[r²SCAN] Mg2BaSi2 (#139), (103) slab, outermost layer Mg, subsurface Si: surface energy per unit area = 0.67 J/m2
[r²SCAN] MoSb2S (#12), (401) slab, outermost layer SbS, subsurface Mo: surface energy per unit area = 0.42 J/m2
[r²SCAN] SnPdSrGe2 (#107), (100) slab, outermost layer SnPdSrGe2, subsurface SnPdSrGe2: surface energy per unit area = 0.70 J/m2
[r²SCAN] SnLa3O6 (#148), (0001) slab, outermost layer half a plane of Sn, subsurface 3 O: surface energy per unit area = 0.57 J/m2
[r²SCAN] η-Fe6W6C, (100) slab, outermost layer half a plane of Fe, subsurface 2 Fe and W: surface energy per unit area = 2.84 J/m2
[r²SCAN] gamma-YPS, (011) slab, outermost layer YO, subsurface O: surface energy per unit area = 1.30 J/m2
[r²SCAN+rVV10] Sn3Se4 (R-3m), (01-18) surface, ending in Sn over Se: surface energy per unit area = 0.31 J/m2
[r²SCAN] Fe5Si3 (P63/mcm), (10-10) surface, ending in Si over Fe: surface energy per unit area = 2.21 J/m2
[r²SCAN+rVV10] TaNiS5 (Cmcm), (010) surface, ending in S over 4 S: surface energy per unit area = 0.17 J/m2
[r²SCAN] Ag6BiF12 (P-1), (010) surface, ending in half a plane of F over Ag, half a plane of F and Ag: surface energy per unit area = 0.34 J/m2
[r²SCAN] BaGa4 (I4/mmm), (001) surface, ending in half a plane of Ba over Ga: surface energy per unit area = 0.94 J/m2
[r²SCAN] Sn2Ti6O (#164), (10-10) slab, outermost layer TiSn, subsurface 2 Ti: surface energy per unit area = 1.50 J/m2
[r²SCAN] NiTi2P5 (#62), (001) slab, outermost layer P, subsurface P and Ti: surface energy per unit area = 1.47 J/m2
[r²SCAN] PdSeO4 (C2/c), (021) surface, ending in O over half a plane of Pd and Se: surface energy per unit area = 0.49 J/m2
[r²SCAN+U] SrNi2As2O8 (#148), (0001) slab, outermost layer half a plane of Sr, subsurface O: surface energy per unit area = 0.50 J/m2
[r²SCAN+rVV10] CdZnSe2 (R3m), (11-20) surface, ending in CdZnSe2 over CdZnSe2: surface energy per unit area = 0.45 J/m2